DFT results

perovskite samarium scandium oxide was studied in BEEF-vdW, where its heat of formation equals -3.54 eV per atom.